DFT results

Compound  Case  Functional  Remark  Result
bare (0001) surface of α-Al2O3  surface O atom (bonded to 2 Al, and to Si of the adsorbate; 0.4 Å above the adsorbate-free surface's top heavy atom) beside reacted SiHMe3 (split into C2H7Si (on Al and O) and CH3 (on Al)), coverage 0.73 per nm²  r2SCAN+rVV10  other products may be lower  shortest O–Al bond 1.93 Å; O-Al bond length (max) 1.99 Å; O(surface)-Si(adsorbate) bond distance 1.68 Å
bare, unpassivated (110) RuAl  O atom (bonded to 2 Al and 2 Ru of the surface; one of 2 alike) of reacted O2 (split into 2 × O (on Al and Ru)), coverage 1.00 per nm²  r2SCAN+rVV10  other products may be lower  shortest O–Al bond length to the surface 1.80 Å; length of the longest bond from oxygen to surface aluminum 1.81 Å; shortest O–Ru bond length to the surface 2.35 Å; length of the longest bond from oxygen to surface ruthenium 2.37 Å; height h above the top non-H atom of the adsorbate-free slab 1.1 Å